Simulation summary

We ran HSE06@PBE on Ga5AlN6 [P31m, #157] ((0001)-plane biaxial strain: -0.75%) and found that its calculated minimum direct energy gap is 3.389 eV.
When ZrSnO4 [Cmmm, #65] is calculated with r2SCAN+rVV10 (remark: without LO-TO splitting), the top zone-centre optical mode is 779 cm-1.
We ran RPBE on an isolated sheet of HfZrAs2Br2 and found that its WF is 4.77 eV.
Experiment gives unstrained CuSe (klockmannite, P63/mmc) a density of 6.122 g/cm³ (298 K, X-ray density). Experiment gives unstrained CuSe (α, klockmannite, P63/mmc) a = 3.939, c = 17.25 Å (sub-cell, X-ray diffraction). When klockmannite CuSe [P63/mmc, #194] ((0001)-plane biaxial strain: +1.2%) is calculated with DFT-LDA, the cell parameter a is 3.964 Å, the cell length c is 16.92 Å, the ρ is 6.165 g cm⁻³, the average nearest-neighbor distance ⟨d_NN⟩ is 2.344 Å, the shortest Se–X distance (X in the first shell) is 2.289 Å and the maximum distance from Se to its first-shell neighbors is 2.412 Å.
When AlB3N4 [Pmm2, #25] is calculated with HSE06@PBE, the calculated minimum direct energy gap is 4.404 eV.
We ran DFT (PBE) on Ba2TiSnO6 [P4/mmm] (+1% biaxial strain in the (001) plane) and found that its effective mass of electrons is 0.28 mₑ.
When PtNiSi2 [Pmn21, #31] ((001)-plane biaxial strain: -2.4%) is calculated with PET-OMat-S (machine-learned potential), the elastic strain energy is 13.01 meV per atom and the mean in-plane stress (negative in compression) is -6.323 GPa.
We ran DFT (PBE) on LiNbS3 [R3c] (+1.5% biaxial strain in the (0001) plane) and found that its cell parameter a is 6.417 Å, its cell length c is 16.81 Å, its ρ is 3.257 g cm⁻³, its average nearest-neighbor distance ⟨d_NN⟩ is 2.371 Å, its shortest S–X distance (X in the first shell) is 2.319 Å and its maximum distance from S to its first-shell neighbors is 2.686 Å.